orthorhombic SrLaNaSSe2 (Cmcm)
functional: PET-OMAD-S (machine-learned potential)
bulk modulus B: 39 GPa

Cd2SeTe (R3m)
functional: mBEEF
volume per atom: 32 Å³/atom

hexagonal ZrNbAl4 (P6/mmm)
functional: RPA@r²SCAN
remark: doubtful: the cell and its end members may not have kept one structure
ΔH_mix relative to NbAl2 (P6/mmm) and ZrAl2 (P6/mmm): 35.11 meV atom⁻¹

Ag2HgGeTe4 (I-42m)
functional: DFT (PBEsol)
volume per atom: 31 Å³/atom

ZrNbMoIr (F-43m)
functional: DFT (PBEsol)
D(E) averaged from about 0.2 eV below to about 0.2 eV above EF: 0.449 states/eV per atom
mean Fermi velocity ⟨vF⟩: 3.631 10⁵ m/s
Hill shear modulus: 100.4 GPa
E_VRH: 262.5 GPa
elastic stiffness coefficient c11: 406.1 GPa
elastic stiffness coefficient c12: 137.0 GPa

rhombohedral InScO3 (R32)
functional: r2SCAN meta-GGA
ΔHf: -2.8 eV/atom

LiYSe2 (R3m)
functional: r2SCAN meta-GGA
ΔHf: -1.9 eV/atom

orthorhombic Zr2PtIrSi2 (Pmn2_1)
functional: DFT (PBEsol)
computed energy band gap: 0.0 eV

rhombohedral B2PN (R3m)
functional: r2SCAN meta-GGA
conduction-band effective mass: 0.40 mₑ

tetragonal AgCuMgSiTe4 (I-4)
functional: PET-OMat-S (machine-learned potential)
wavenumber of the lowest-lying optical phonon at the Brillouin zone centre (negative if imaginary): 40.56 cm-1

tetragonal AlBP2 (P-4m2), ε_biax = +1% in the (001) plane
functional: DFT (PBEsol)
strain energy per atom: 1.964 meV atom⁻¹
average in-plane normal stress (+ tensile, − compressive): 2.020 GPa

VPt4 (I4/m)
functional: SevenNet-l3i5 (machine-learned potential)
remark: without LO-TO splitting
top zone-centre optical mode: 187 cm-1